Calculated properties

## wurtzite AlN in P63mc, Be on Al's site next to interstitial H, charge -1, spin 1/2, about Cs symmetry, nucleus: Al with 4 N at 1.87 to 1.90 Å, 4.0 Å from the atom with the most spin
DD-PBE0 on HSE06 geometries results
remark: this charge is never the stable one
²⁷Al nuclear quadrupole coupling constant (NQCC): 2.05 MHz
site spin magnetisation (Voronoi-cell integration): 0.010 electrons